{"compound": "ReCoSi", "space_group": "P-62m, no. 189", "method": "DFT-r2SCAN", "density of states within about 0.2 eV of the Fermi level [states/eV per atom]": 0.692}
{"compound": "CuGaOTe", "space_group": "P4/nmm", "method": "DFT-r2SCAN", "density of states within about 0.2 eV of the Fermi level [states/eV per atom]": 0.417}
{"compound": "Pd2Ni3In2", "space_group": "C2/m, no. 12", "system": "+4.5% shear strain between [100] and [010]", "method": "DFT-HSE06", "density of states within about 0.2 eV of the Fermi level [states/eV per atom]": 0.391, "energy relative to the unstrained cell [meV/atom]": 5.383, "shear stress [GPa]": 2.712}
{"compound": "IrAl8", "space_group": "I4/mmm", "method": "DFT-r2SCAN", "density of states within about 0.2 eV of the Fermi level [states/eV per atom]": 0.417}
{"compound": "VFe3PtNi", "space_group": "Pmm2", "system": "at 2.5 GPa", "method": "DFT-PBEsol", "remark": "doubtful", "density of states within about 0.2 eV of the Fermi level [states/eV per atom]": 0.994, "spin polarisation near the Fermi level [%]": -29.60, "largest spin moment on one atom [μB]": 2.554}
{"compound": "WAl2OF5", "space_group": "I4mm, no. 107", "method": "DFT-PBEsol", "remark": "doubtful: the average over energy may be far from the value at the Fermi level itself, and can even change the other way", "density of states within about 0.2 eV of the Fermi level [states/eV per atom]": 0.581}
{"compound": "Li7Cu", "space_group": "Cmmm, no. 65", "method": "DFT-HSE06", "remark": "doubtful: it relaxed to a cell whose proportions differ from the given one's by over 8%", "density of states within about 0.2 eV of the Fermi level [states/eV per atom]": 0.366}
{"compound": "Pd6BBi2", "space_group": "Fm-3m, no. 225", "method": "rev-vdW-DF2", "density of states within about 0.2 eV of the Fermi level [states/eV per atom]": 0.522}
{"compound": "PdNiSn2", "space_group": "P4mm, no. 99", "system": "+4.5% biaxial strain in the (001) plane, other dimensions held", "method": "v2-sregTM", "density of states within about 0.2 eV of the Fermi level [states/eV per atom]": 0.462, "mean Fermi velocity [10⁵ m/s]": 5.347}
{"compound": "ScTaCoSi2", "space_group": "C2/m, no. 12", "method": "DFT-r2SCAN", "density of states within about 0.2 eV of the Fermi level [states/eV per atom]": 0.600}
{"compound": "Ru2Co2Ni3", "space_group": "Cmmm", "method": "DFT-r2SCAN", "density of states within about 0.2 eV of the Fermi level [states/eV per atom]": 0.903, "spin polarisation near the Fermi level [%]": -10.97, "largest spin moment on one atom [μB]": 2.091}
{"compound": "Nb4Mo3Ni2", "space_group": "P-3m1, no. 164", "system": "-2.25% uniaxial strain along [1-100]", "method": "DFT-r2SCAN", "density of states within about 0.2 eV of the Fermi level [states/eV per atom]": 1.010, "energy relative to the unstrained cell [meV/atom]": 4.317, "uniaxial stress, positive in tension [GPa]": -4.043}
{"compound": "TiAl3-type Pd3In", "system": "-1.5% uniaxial strain along [100]", "method": "AM05", "density of states within about 0.2 eV of the Fermi level [states/eV per atom]": 0.444, "mean Fermi velocity [10⁵ m/s]": 5.979}
{"compound": "CrCo2PdN", "space_group": "P4/mmm, no. 123", "method": "DFT-PBEsol", "density of states within about 0.2 eV of the Fermi level [states/eV per atom]": 1.135, "spin polarisation near the Fermi level [%]": 4.77, "largest spin moment on one atom [μB]": 1.686, "magnetocrystalline anisotropy (positive for an easy axis) [meV/atom]": -0.051, "magnetocrystalline anisotropy per volume (positive for an easy axis) [MJ/m³]": -0.761, "orbital moment of the most magnetic element [μB]": 0.025}
{"compound": "CaCuBi", "space_group": "F-43m, no. 216", "method": "PBEsol+D3", "density of states within about 0.2 eV of the Fermi level [states/eV per atom]": 0.071}
{"compound": "MgPtNiIn", "space_group": "F-43m, no. 216", "method": "TM", "density of states within about 0.2 eV of the Fermi level [states/eV per atom]": 0.518, "mean Fermi velocity [10⁵ m/s]": 6.596}